DFT results

Hf₂SSe₃ (P3m1, no. 156) by rev-vdW-DF2 → min. optical phonon freq. at Γ (imag. as negative) 26.10 cm-1